compound & symmetry & case & method & result \\
\hline
Ir4VNbSc2Sb4 & I-4, No. 82 & - & r2SCAN with the gap of HSE06, with independent particles & film extinction coefficient at 365 nm 2.27; n_film(365 nm) 4.17 \\
Zn3Li & P63/mmc, No. 194 & - & r2SCAN & formation energy -0.2 eV atom⁻¹ \\
RhBO3 & P63/m, No. 176 & (12-30) slab & r2SCAN & ionization potential (IP) 6.0 eV \\
SrLaNiH5 & P21/m & - & r2SCAN & density 4.94 g/cm³; atomisation energy per atom 3.36 eV atom⁻¹ \\
Ga2ZnON2 & Cmc21, No. 36 & temperature: 300 & Boltzmann equation in r2SCAN & κl,avg at T = 300 K (r²SCAN) 47.2 W/m·K; r2SCAN BTE phonon thermal conductivity κph in the direction of poorest heat conduction at 300 K 43.64 W/m·K; max/min LTC anisotropy at 300 K (DFT-r2SCAN + BTE) 1.15; r2SCAN BTE mode-averaged phonon linewidth normalized by frequency at 300 K 0.77 %; fraction of the phonon thermal conductivity carried by interband tunneling at 300 K (r2SCAN BTE) 0.55 % \\
W2Sn3O9 & C2, No. 5 & - & r2SCANh & theoretical direct band gap 3.13 eV; theoretical electronic band gap Eg with SOC included 2.85 eV; density 7.16 g/cm³; E_hull (compound itself excluded from the hull) 113 meV/atom \\
La2Cu2O5 & P-1 & - & r2SCAN+U & formation energy -2.4 eV atom⁻¹ \\
Mg6In2N & P4/mmm & - & r2SCAN & density 3.79 g/cm³; E_hull (compound itself excluded from the hull) 37 meV/atom; atomisation energy per atom 2.52 eV atom⁻¹; N(EF) 0.29 per eV per atom \\
ZnTcO3 & R3c & - & HSE06 & theoretical direct band gap 2.97 eV \\
MoTe3O9 & P31c, No. 159 & (10-12) slab & PBEsol & γ_surf 0.5 J/m2 \\
Sn2Be3P4Se & P222, No. 16 & - & r2SCAN & formation energy -0.4 eV atom⁻¹ \\
CdO2 & Pbca, No. 61 & - & r2SCAN & net magnetic moment μ 0.0 Bohr magnetons per atom \\